DFT-PBEsol gives Bi2FeF8 in C2/m, #12 a bulk modulus of 74 GPa.
SevenNet-0 (machine-learned potential) gives YScTi2O7 in C2 a bulk modulus of 122 GPa.
DFT-r2SCAN gives HfTe4 in P4/mcc, #124 a bulk modulus of 29 GPa.
PET-MAD-S 1.6 (machine-learned potential) gives TaKN2 in I-42d, #122 a bulk modulus of 53 GPa.